HfIrRh2 in P4/mmm, neutral Rh-on-Hf antisite, 32-atom cell, from the pure elements / MACE-MPA-0 (machine-learned potential) / formation enthalpy: 3.48 eV
tetragonal IrV$_{7}$ in I4/mmm, point defect v$_{\mathrm{Ir}}$ (q = 0), 32-atom cell, V-rich / r²SCAN+rVV10+SOC (remark: doubtful: it includes the strain energy of another functional's geometry) / formation enthalpy: 3.26 eV
monoclinic GeHfO$_{8}$Sn$_{2}$ in Cm, point defect V$_{\mathrm{O}}$ (q = 0) (site 1 of 8), 36-atom cell, from the pure elements / r2SCAN meta-GGA / formation enthalpy: 4.54 eV
tetragonal Ce$_{2}$Ga$_{10}$Ni in I4/mmm, point defect Ni$_{\mathrm{Ga}}$ (q = 0) (site 1 of 4), 26-atom cell, from the pure elements / r2SCAN meta-GGA (remark: doubtful: the cells may be in different spin or electronic states, so their differences needn't come from the stated change) / formation enthalpy: -1.11 eV
Pt13Ag3 in Amm2, neutral Ag vacancy (next to 2 Ag and 10 Pt), 32-atom cell, Pt-rich / HSE06 hybrid DFT (remark: doubtful: it includes the strain energy of another functional's geometry) / formation enthalpy: 0.94 eV
tetragonal GaNRuSr$_{2}$ in P4/mmm, point defect V$_{\mathrm{Sr}}$ (q = 0), 30-atom cell, from the pure elements / MACE-MPA-0 (machine-learned potential) / formation enthalpy: 0.27 eV
orthorhombic ordered Si$_{0.5}$Sn$_{0.5}$ in Pmm2, point defect V$_{\mathrm{Si}}$ (q = 0) (site 3 of 6), 24-atom cell, Si-rich / HSE06 hybrid DFT (remark: doubtful: it includes the strain energy of another functional's geometry) / formation enthalpy: 1.04 eV
orthorhombic ordered AlAs$_{0.8}$Sb$_{0.2}$ in Imm2, point defect Li$_{\mathrm{i}}$ (q = 0), 30-atom cell, from the pure elements / r²SCAN+rVV10 / formation enthalpy: 0.44 eV